DFT results

At the HSE12s level, ZrYGe (100) (P4/nmm, tetragonal) (d_slab = 12.4 Å) shows a vacuum work function of 3.5 eV.
At the r2SCAN level, CuPSe (001) (Pnma, orthorhombic) (d_slab = 5.4 Å) shows a vacuum work function of 4.9 eV.
At the BEEF-vdW level, the (101) surface of Hf4RhCu (P4/mmm) (12.2 Å film) shows a vacuum work function of 3.4 eV.
At the HSE06 level, ZnHf2N (11-20) (R-3m, rhombohedral) (d_slab = 8.0 Å) shows a vacuum work function of 3.2 eV.
According to BEEF-vdW, GaNiRuMg (110) (F-43m, cubic) (d_slab = 8.4 Å) has a vacuum work function of 4.4 eV.
According to r²SCAN+SOC, Ge5Si3C2 (010) (Imm2, orthorhombic) (d_slab = 7.3 Å) has a vacuum work function of 4.8 eV.
According to r2SCAN, SnTe (11-20) (P6_3/mmc, hexagonal) (d_slab = 10.8 Å) has a vacuum work function of 4.2 eV. When SnTe (cubic, Fm-3m) is measured, the work function is 5.4 eV (298 K).
According to PBEsol, a (100) surface slab of InSrP (thickness t ≈ 7 Å (ordered-cell indices)) has a vacuum work function of 3.7 eV.